trigonal PdTe2(0001)/monoclinic Pd7Se2(100) interface
functional: r²SCAN+rVV10
interface separation energy: 1.59 J/m^2
shortest nearest-neighbor distance across the interface: 2.53 angstrom
contact potential difference (CPD): -0.240 eV

hexagonal BN(0001)/trigonal BaMg2As2(10-11) interface
functional: r²SCAN+rVV10
interface separation energy: 0.343 J/m^2
shortest nearest-neighbor distance across the interface: 2.88 angstrom
dipole potential step across the interface: -0.630 eV

cubic ZrN(100)/cubic LaSb(100) interface
functional: r²SCAN+rVV10
interface separation energy: 1.33 J/m^2
shortest nearest-neighbor distance across the interface: 2.83 angstrom
contact potential difference (CPD): -1.70 eV

Fm-3m CaTe(100) on P63/m LaBr3(11-20)
functional: r²SCAN+rVV10
interface separation energy: 0.302 J/m^2
shortest nearest-neighbor distance across the interface: 2.75 angstrom
dipole potential step across the interface: -0.527 eV

cubic NaH(100)/monoclinic In2Ge2O7(010) interface
functional: r²SCAN+rVV10
interface separation energy: 1.30 J/m^2
shortest nearest-neighbor distance across the interface: 1.78 angstrom
dipole potential step across the interface: -1.00 eV

cubic MgS(100)/tetragonal ZnGa2S4(100) interface
functional: r²SCAN+rVV10
interface separation energy: 0.257 J/m^2
shortest nearest-neighbor distance across the interface: 2.72 angstrom
dipole potential step across the interface: 0.586 eV

tetragonal NiF2(101)/rhombohedral MgB9N(0001) interface
functional: r²SCAN+rVV10
interface separation energy: 1.34 J/m^2
shortest nearest-neighbor distance across the interface: 1.60 angstrom
dipole potential step across the interface: 1.28 eV

orthorhombic Sc2Se3(001)/cubic Si(110) interface
functional: r²SCAN+rVV10
interface separation energy: 1.40 J/m^2
shortest nearest-neighbor distance across the interface: 2.38 angstrom
dipole potential step across the interface: -0.789 eV

cubic ZnS(110)/monoclinic ZrSe3(001) interface, lattice match 2
functional: r²SCAN+rVV10
interface separation energy: 0.226 J/m^2
shortest nearest-neighbor distance across the interface: 3.38 angstrom
dipole potential step across the interface: 0.118 eV

P21/c La2SiO5(010) on Pa-3 MgSe2(100)
functional: r²SCAN+rVV10
interface separation energy: 0.701 J/m^2
shortest nearest-neighbor distance across the interface: 1.95 angstrom
dipole potential step across the interface: -0.977 eV

trigonal PtS2(0001)/cubic HfO2(111) interface
functional: r²SCAN+rVV10
interface separation energy: 0.657 J/m^2
shortest nearest-neighbor distance across the interface: 2.95 angstrom
dipole potential step across the interface: -0.600 eV

Fm-3m KBr(110) on Fm-3m PbTe(110), fit 3
functional: r²SCAN+rVV10
interface separation energy: 0.621 J/m^2
shortest nearest-neighbor distance across the interface: 3.38 angstrom
dipole potential step across the interface: -0.998 eV